Simulation summary

Q: What does DD-r2SCAN + one-dimensional multiphonon theory with HSE06 coupling give for Ge on Si's site next to a vacancy of Si in 4H-SiC (P63mc) (on the hexagonal site of Si and the hexagonal site of Si, net spin 2 μB at charge 0 and 3 μB at charge -1, in a metastable form at charge 0) (remark: the same atoms are lower as another defect; may be a broken-symmetry spin state; the pair isn't bound at some charges; other routes probably dominate; such values missed their lab check badly, and real capture can be far faster)?
A: The direct nonradiative multiphonon hole capture cross section at T = 300 K, initial charge state -1 is 9.3e-21 cm².

Task: estimate the HSE06 + one-dimensional multiphonon theory result for Sc on Al's site next to a vacancy of Al in wurtzite AlN (P63mc) (net spin 3 μB at charge 0 and 2 μB at charge -1) (remark: the spin is unsure; other routes probably dominate; depends on where the coupling is taken; such values missed their lab check badly, and real capture can be far faster).
Answer: direct nonradiative multiphonon hole capture cross section at T = 300 K, initial charge state -1 2.8e-18 cm², direct nonradiative multiphonon hole capture cross section at T = 150 K, initial charge state -1 3.3e-18 cm², direct nonradiative multiphonon hole capture cross section at T = 450 K, initial charge state -1 3.9e-18 cm², direct multiphonon rate coefficient for hole capture at T = 300 K into the defect with initial charge q = -1 2.6e-11 cm³/s and E_a of the hole-capture cross-section σ_p(T) around 300 K (initial charge state q = -1) 0.01 eV